DFT results

## PtIr2Ti3 [P4/mmm, No. 123]
r2SCAN meta-GGA results
E_f: -0.9 eV per atom

## HfIn2O5, thin (001)-oriented layer, ca. 11 Å thick, in the ordered crystal's own setting, outermost In sites occupied by V
vdW-DF results
magnetic moment: 0.2 Bohr magnetons per atom

## AlNb8 [Fmmm, No. 69]
r2SCAN meta-GGA results
length of lattice vector a: 4.617 Å
b-axis length: 9.823 Å
unit cell dimension c: 14.13 Å

## VTi2Zr2C5 [R-3m, No. 166], Si dopant on a C site (Si_{C}) (next to 3 Ti and 3 Zr), 1 in every 20 substituted
PET-OMAD-S (machine-learned potential) results
substitutional energy: 2.8 eV

## Ga6AsP5 [R3, No. 146]
r2SCAN meta-GGA results
median optical transition energy: 4.710 eV

## Cd8PS5Te2 [P1, No. 1], closely spaced impurity pair
DFT (PBEsol) results
pairwise interaction energy ΔE_int (positive = repulsive): -0.153 eV

## CdCu2GeS3Te (010) surface [Cm, No. 8], 15.8 Å thick
r2SCAN meta-GGA results
surface energy σ: 0.5 J m⁻²

## GeSi7C7Sn [R3m, No. 160]
DFT (PBEsol) results
near-Fermi-level density of states (DOS, window half-width ≈ 0.4 eV): 0.105 states/eV per atom

## Co2Tb2I [P63/mmc, No. 194], neutral I vacancy (VI), cell size N_atoms = 30
DFT (PBEsol) results
average outward breathing displacement of the defect's nearest neighbours: 0.004 Å
largest host-atom relaxation distance: 0.026 Å

## CrB-type MnB (001) surface, 13.2 Å thick
DFT-LDA results
E_vac − E_F: 4.4 eV

## Mn [Cmcm, No. 63]
r2SCAN meta-GGA results
near-Fermi-level density of states (DOS, window half-width ≈ 0.4 eV): 1.240 states/eV per atom

## Al4FeMn [P4/mmm, No. 123]
DFT (PBEsol) results
remark: without LO-TO splitting
top zone-centre optical mode: 452 cm⁻¹

## CuI [P-3m1, No. 164], freestanding sheet, 1L
HISS+SOC results
valence band maximum below the vacuum level: 5.7 eV
measured: CuI (F-43m): ionisation energy = 6 eV (photoemission threshold)

## Sr3InAlSi2 [Imm2], (010) surface, 9.5 Å film
HSE12 results
remark: doubtful: it includes the strain energy of another functional's geometry
surface energy σ: 0.8 J m⁻²

## ZnCd3SSeTe2 [Pm]
SevenNet-l3i5 (machine-learned potential) results
bulk modulus K: 43 GPa

## Cu3Au-type Pt3Ti, Sc dopant on a Pt site (ScPt), dopant: Sc, 16.7%
DFT (PBEsol) results
near-Fermi-level density of states (DOS, window half-width ≈ 0.4 eV): 0.822 states/eV per atom

## Al2O3 (100) surface [Cmc21, No. 36], 19.4 Å thick
HSEsol results
theoretical lowest direct band-gap energy E_dir: 3.381 eV
measured: bulk Al2O3 (α, R-3c): band gap = 8.8 eV (300 K)

## WCo2Pt [I-4m2], (100) surface, 3.7 Å film
PBEsol+SOC results
remark: doubtful: it includes the strain energy of another functional's geometry
surface energy σ: 3.3 J m⁻²

## GaInB2P4 [Amm2, No. 38], neutral Ga self-interstitial (Ga_{i}), 32-atom supercell, referenced to the pure elements
r2SCAN meta-GGA results
energy of formation: 3.3 eV

## La2CaO4 [Fd-3m, No. 227], S dopant on an O site (SO), 1 in every 32 substituted
SCAN+rVV10 results
theoretical largest energy gap near the Fermi level: 3.737 eV
theoretical energy gap between occupied and unoccupied states: 3.737 eV

## monoclinic wolframite-type WCuO4 (001) surface, 10.0 Å thick
AM05 results
remark: not the ground state; doubtful: the smearing may have much effect on the result
maximum site-projected spin moment: 0.010 Bohr magnetons

## ZnCdMgTe3 (010) surface [Imm2, No. 44], 8.9 Å thick
HSE06 hybrid DFT results
theoretical band gap: 2.6 eV

## GaO [P41212]
mTASK results
theoretical band gap: 5.3 eV

## HfCl4 [P2/c]
rev-vdW-DF2 results
CBM effective mass: 2.46 mₑ